Calculated properties

Cl₁₆InK₁₅O₈Rb₁₆(130) surface (Cm, no. 8)
functional: r2SCAN+rVV10
surface energy per unit area: 0.24 J/m²

VIrSi (vanadium iridium silicide) (F4̄3m, no. 216)
functional: hybrid DFT (HSE06)
calculated energy band gap: 1.15 eV

DyAuS₂ (dysprosium gold sulfide) (R3̄m, no. 166)
functional: DFT (r2SCAN)
electronic contribution to the dielectric constant from r2SCAN: 5.61

YRu₂Ge₂ (yttrium ruthenium germanide) (I4/mmm, no. 139)
functional: DFT (r2SCAN)
density: 8.21 g/cc
energy relative to competing phases: -91 meV per atom
E_coh: 5.60 eV atom⁻¹
electronic density of states at the Fermi level N(E_F): 0.44 per eV per atom

As₂Ga₄O₉(010) surface (Pmc2₁, no. 26)
functional: DFT (r2SCAN)
surface energy per unit area: 0.65 J/m²

AgCO₃(110) surface (Cmcm, no. 63)
functional: DFT (r2SCAN)
VBM depth below vacuum: 6.71 eV

La2Co7 (R-3m)
functional: DFT (r2SCAN)
density: 8.25 g/cc
energy relative to competing phases: 91 meV per atom
E_coh: 4.49 eV atom⁻¹
electronic density of states at the Fermi level N(E_F): 0.90 per eV per atom

Ta₅W₂C₅ (tantalum tungsten carbide) (I4/mmm, no. 139), (110) surface plane
functional: DFT (r2SCAN)
WF: 4.07 eV

LiMoO2(AsO4) (Pna21), (100) surface
functional: r2SCAN+rVV10
semilocal ionisation potential IP = E_vac − E_V: 8.53 eV
χ (semilocal DFT): 5.61 eV

palladium dioxide (PdO₂) (Pnma, no. 62)
functional: r2SCAN+rVV10
total magnetic moment per atom: 0.00 Bohr magnetons per atom

Au₅Bi₂Sb₄ (gold bismuth antimonide) (C2/c, no. 15), (130) surface plane
functional: r2SCAN+D4
surface energy per unit area: 0.56 J/m²

Pb₃Al₄O₉ (lead aluminum oxide) (Cmm2, no. 35)
functional: DFT (r2SCAN)
m_e*: 0.42 mₑ

Ni₂₁OsO₂₂ (nickel osmium oxide) (P1̄, no. 2)
functional: r2SCAN+U
ΔE_f: -1.12 eV atom⁻¹

FGa₅O₉Ti(001) surface (C2/m, no. 12)
functional: r2SCAN+rVV10
semilocal ionisation potential IP = E_vac − E_V: 9.93 eV
χ (semilocal DFT): 6.76 eV

MgZnO₂ (magnesium zinc oxide) (I4₁/amd, no. 141), start: r²SCAN
functional: G0W0 from r2SCAN
ΔE_g (direct minus fundamental, G0W0 from r²SCAN): 1.19 eV

Ti35N36 (P2/m)
functional: DFT (r2SCAN)
cell volume per atom: 9.6 Å^3/atom

CrIr₅Mn₅PdRh (P4/mmm, no. 123)
functional: DFT (r2SCAN)
ΔE_f: -0.41 eV atom⁻¹

NaAgMoO4 (Imma)
functional: DFT (r2SCAN)
ΔE_f: -1.78 eV atom⁻¹

La₃Ga₃Mo₂O₁₂ (lanthanum gallium molybdenum oxide) (P1, no. 1)
functional: DFT (r2SCAN)
bulk modulus B: 114 GPa

As₁₅CuGa₁₅I (Cm, no. 8)
functional: r2SCAN, harmonic
frequency of the lowest-lying optic mode at the Brillouin-zone centre (r²SCAN, imaginary taken as negative): 58 cm⁻¹
r2SCAN frequency of the highest-lying Γ phonon before the LO-TO correction: 282 cm⁻¹
lowest wavenumber of the cell-doubling phonons calculated with r2SCAN (negative if imaginary): 38 cm⁻¹
most negative vibrational frequency with the r2SCAN meta-GGA (0 if all frequencies are real): 0 cm⁻¹
maximum phonon frequency (r2SCAN): 293 cm⁻¹
avg. phonon freq. (DFT, r2SCAN): 174 cm⁻¹

chalcopyrite lithium indium telluride
functional: r2SCAN+rVV10
bulk modulus B: 28 GPa

AgAu₃Sc₄O₈ (silver gold scandium oxide) (Pmma, no. 51)
functional: the study of doping limits (r2SCAN, against HSE06's band edges)
n-type doping limit below the conduction band minimum: 1.89 eV
VBM-referenced Fermi energy at the hole-doping limit: -1.34 eV

2H-niobium diselenide
functional: r2SCAN+rVV10
density: 6.14 g/cc
energy relative to competing phases: -46 meV per atom
E_coh: 5.07 eV atom⁻¹
electronic density of states at the Fermi level N(E_F): 0.28 per eV per atom
experiment: density = 6.28 g/cm³

V₅N₆ (vanadium nitride) (P6₃/mcm, no. 193)
functional: r2SCAN-L
largest atomic magnetic moment: 0.42 μ_B
volume magnetization μ_0M: 0.11 T
abs((N_↑ − N_↓)/(N_↑ + N_↓)) at E_F: 54 %
ferromagnetic stabilization energy relative to the lowest competing magnetic order: 4 meV per magnetic atom

NaYP2S6 (C2)
functional: DD-r2SCANH with spin-orbit coupling
DD-r²SCANH direct–fundamental gap difference E_g,dir − E_g: 0.02 eV

Ta-Mn-Co-Al compound TaMnCoAl (F4̄3m, no. 216), (111) surface plane, ISPIN = 1
functional: DFT (r2SCAN)
remark: may be polar
surface energy per unit area: 3.45 J/m²

Mg7TeI12 (R-3)
functional: hybrid DFT (HSE06)
calculated E_g (direct): 3.44 eV

Li₂CdSnSe₄ (lithium cadmium tin selenide) (I4̄2m, no. 121), (101) surface plane
functional: r2SCAN+rVV10
surface energy per unit area: 0.61 J/m²

BeSi3As2 (Cmc21)
functional: DFT (r2SCAN)
total magnetic moment per atom: 0.00 Bohr magnetons per atom

Cd₉Hg₁₁S₁₆Te₄ (P4̄, no. 81)
functional: r2SCAN+rVV10
cell volume per atom: 26.9 Å^3/atom

BCl₂Fe₃MnTe₂ (P3m1, no. 156)
functional: DFT (r2SCAN)
density: 5.05 g/cc
energy relative to competing phases: 143 meV per atom
E_coh: 3.91 eV atom⁻¹
electronic density of states at the Fermi level N(E_F): 0.28 per eV per atom

AsCsS₂Y₂ (P3̄m1, no. 164)
functional: DFT (r2SCAN)
cell volume per atom: 27.7 Å^3/atom